low-density non-crystalline InGaZnO4 (mass density 5.24 g/cm³), O atom (bonded to 2 Ga and 1 Zn; 3.11 Å from the defect) at interstitial H (charge -1; as a hydroxyl; nearest metals Zn at 2.4 Å, Ga at 2.6 Å, In at 2.6 Å, In at 2.7 Å and Ga at 2.9 Å)
functional: r2SCAN
remark: such values missed their lab check; a learned potential made the glass; metals trap two of the electrons, and in HSE06 such forms are almost never as stable as charge +1
¹⁷O quadrupole coupling constant (C_Q): 4.54 MHz
quadrupolar asymmetry parameter η_Q: 0.29

Ga2O3 in the amorphous state, O atom (bonded to 3 Ga; to 4 Ga without the defect; 2.54 Å from the defect) at an O vacancy (charge 0; the missing O was bonded to 3 Ga; nearest metals Ga at 1.5 Å, Ga at 1.6 Å, Ga at 2.2 Å, Ga at 3.4 Å and Ga at 3.5 Å)
functional: HSE06 on r2SCAN geometries
remark: such values missed their lab check; a learned potential made the glass
¹⁷O quadrupole coupling constant (C_Q): 4.98 MHz